First-principles data

Q: What does PBEsol give for RuTi (space group Pnma)?
A: The electronic DOS in a window of about ±0.2 eV centered on the Fermi energy is 0.725 states/eV per atom.

Q: What does LAK give for Zr2Ti2CN (space group Cmmm) (remark: doubtful: it includes the strain energy of another functional's geometry)?
A: The mixing energy relative to Zr₄CN and Ti₄CN in the Cmmm structure is 6.286 meV per atom.

Q: What does PBEsol give for BiLiCl₆ (space group P312)?
A: The formation energy from the elements is -0.85 eV/atom.

Q: What does PET-OMat-S (machine-learned potential) give for AlIn₂ScN₄ (space group R3̄m) ((0001) biaxial strain, ε = +3.6%)?
A: The ΔE vs. the undeformed cell is 36.45 meV per atom and the mean in-plane stress σ_∥ (positive = tensile) is 13.37 GPa.

Q: What does HSE06 give for FeRhTa (space group P6₃/mmc)?
A: The formation energy from the elements is 0.05 eV/atom.

Q: What does vdW-DF3-opt2 give for wurtzite BP (-0.8% [112̄0] uniaxial strain)?
A: The calculated electronic band gap is 0.92 eV.
Experimentally, unstrained BP (phase not stated) has a band gap of 2.1 eV (approximate value).

Task: estimate the HISS result for Ti2Mg (space group I4/mmm) (remark: without LO-TO splitting).
Answer: highest-frequency Γ mode without LO–TO splitting 316 cm-1

Task: estimate the r²SCAN result for Y2TeSeF2 (space group C2/m) (+0.5% biaxial strain in the (010) plane).
Answer: unit-cell parameter a 19.05 Å, length of lattice vector b 4.085 Å, c lattice constant 7.142 Å, ρ_calc 5.094 g cm⁻³, average nearest-neighbour interatomic distance 2.638 Å and distance from yttrium to the closest atom in its first coordination shell 2.359 Å